Simulation summary

Ag$_{4}$AsTe$_{4}$I (I$\bar{4}$), temperature: 600 / PET-MAD, anharmonic (SCPH), on a structure that the potential relaxed and DFT didn't / lowest static frequency in the superlattice at 600 K by SCPH in a learned potential: 13 cm⁻¹ / static frequency of the softest mode that doubles the cell at 600 K by SCPH in a learned potential: 13 cm⁻¹ / static frequency of the lowest optical mode at Γ at 600 K by SCPH in a learned potential: 29 cm⁻¹ / static frequency of the lowest optical mode at Γ, if it's polar, at 600 K by SCPH in a learned potential: 29 cm⁻¹ / anharmonicity σ, with zero-point motion, at 600 K by SCPH in a learned potential: 0.51 / volume at 600 K by SCPH in a learned potential: 31.19 Å³ per atom
PbAgSbSe$_{3}$ (P3m1), temperature: 600 / PET-MAD, anharmonic (SCPH), on a structure that the potential relaxed and DFT didn't / lowest static frequency in the superlattice at 600 K by SCPH in a learned potential: -24 cm⁻¹ / static frequency of the softest mode that doubles the cell at 600 K by SCPH in a learned potential: -24 cm⁻¹ / static frequency of the lowest optical mode at Γ at 600 K by SCPH in a learned potential: 37 cm⁻¹ / static frequency of the lowest optical mode at Γ, if it's polar, at 600 K by SCPH in a learned potential: 37 cm⁻¹ / anharmonicity σ, with zero-point motion, at 600 K by SCPH in a learned potential: 0.58 / volume at 600 K by SCPH in a learned potential: 26.97 Å³ per atom